AgHf2S4 (space group Fd-3m) by r2SCAN → density of states at the Fermi level with spin-orbit coupling 0.46 per eV per atom
orthorhombic Cs2CaInSb2 (space group Ibam) by r2SCAN+rVV10 → density of states at the Fermi level with spin-orbit coupling 0.23 per eV per atom
tetragonal Y2TiIr4Si3 (space group P-4m2) by r2SCAN → density of states at the Fermi level with spin-orbit coupling 0.45 per eV per atom, SOC-corrected cohesive energy 6.36 eV per atom
tetragonal BaIr2Zn2 (space group I4/mmm) by r2SCAN → density of states at the Fermi level with spin-orbit coupling 0.17 per eV per atom
CaSnP (space group P4/nmm) by r2SCAN+rVV10 → density of states at the Fermi level with spin-orbit coupling 0.22 per eV per atom
tetragonal NaPuAsO (space group P4/nmm) by r2SCAN → density of states at the Fermi level with spin-orbit coupling 0.53 per eV per atom
orthorhombic Ca4IrSn8 (space group Pmm2) by r2SCAN → density of states at the Fermi level with spin-orbit coupling 0.52 per eV per atom
tetragonal La2PdPt4Ga3 (space group P-4m2) by r2SCAN → density of states at the Fermi level with spin-orbit coupling 0.40 per eV per atom
hexagonal Sc6PtBi2 (space group P-62m) by r2SCAN → density of states at the Fermi level with spin-orbit coupling 0.68 per eV per atom
trigonal CoAuSn2 (space group P-3m1) by r2SCAN → density of states at the Fermi level with spin-orbit coupling 0.47 per eV per atom
CaAu2Ga5 (space group Immm) by r2SCAN → density of states at the Fermi level with spin-orbit coupling 0.32 per eV per atom
cubic Hf2Rh (space group Fd-3m) by r2SCAN → density of states at the Fermi level with spin-orbit coupling 0.87 per eV per atom, SOC-corrected cohesive energy 6.41 eV per atom
orthorhombic Ba6Au3F (space group Cmc21) by r2SCAN → density of states at the Fermi level with spin-orbit coupling 0.86 per eV per atom
La4IrIn2 (space group C2/m) by r2SCAN → density of states at the Fermi level with spin-orbit coupling 1.01 per eV per atom
cubic Yb2MnSe4 (space group Fd-3m) by r2SCAN+rVV10 → density of states at the Fermi level with spin-orbit coupling 0.74 per eV per atom
tetragonal HfCu2Ga2 (space group I4/mmm) by r2SCAN → density of states at the Fermi level with spin-orbit coupling 0.34 per eV per atom
orthorhombic KU2Se6 (space group Immm) by r2SCAN+rVV10 → density of states at the Fermi level with spin-orbit coupling 0.16 per eV per atom
monoclinic AuIn2 (space group P21/m) by r2SCAN → density of states at the Fermi level with spin-orbit coupling 0.38 per eV per atom
Fe2AsTe3 (space group Pm) by r2SCAN → density of states at the Fermi level with spin-orbit coupling 0.18 per eV per atom
cubic PdAuZnGa (space group F-43m) by r2SCAN → density of states at the Fermi level with spin-orbit coupling 0.29 per eV per atom
monoclinic Ag3Bi2SnSe6 (space group C2/m) by r2SCAN → density of states at the Fermi level with spin-orbit coupling 0.20 per eV per atom
tetragonal HfCo2P2 (space group I4/mmm) by r2SCAN → density of states at the Fermi level with spin-orbit coupling 0.18 per eV per atom, SOC-corrected cohesive energy 5.24 eV per atom
tetragonal HfTi2Rh3 (space group P4/mmm) by r2SCAN → density of states at the Fermi level with spin-orbit coupling 0.73 per eV per atom, SOC-corrected cohesive energy 6.00 eV per atom
tetragonal Rh5Pt2 (space group I4/mmm) by r2SCAN → density of states at the Fermi level with spin-orbit coupling 1.38 per eV per atom, SOC-corrected cohesive energy 5.23 eV per atom
orthorhombic Co6NiPt5 (space group Immm) by r2SCAN → density of states at the Fermi level with spin-orbit coupling 0.69 per eV per atom, SOC-corrected cohesive energy 4.94 eV per atom
orthorhombic Ca2AuSb (space group Amm2) by r2SCAN+rVV10 → density of states at the Fermi level with spin-orbit coupling 0.30 per eV per atom
La2NiAu3Ga4 (space group P-4m2) by r2SCAN → density of states at the Fermi level with spin-orbit coupling 0.54 per eV per atom
tetragonal SrPtZnGa2 (space group I-4m2) by r2SCAN → density of states at the Fermi level with spin-orbit coupling 0.46 per eV per atom
monoclinic Na2CePaS4 (space group P2/m) by r2SCAN → density of states at the Fermi level with spin-orbit coupling 0.39 per eV per atom
orthorhombic Hf2RhIr (space group Cmcm) by r2SCAN → density of states at the Fermi level with spin-orbit coupling 0.32 per eV per atom, SOC-corrected cohesive energy 6.95 eV per atom
trigonal Rb3Tl2PaO6 (space group P-3m1) by r2SCAN → density of states at the Fermi level with spin-orbit coupling 0.10 per eV per atom
monoclinic CaLa2YTe4 (space group P2/m) by r2SCAN+rVV10 → density of states at the Fermi level with spin-orbit coupling 0.53 per eV per atom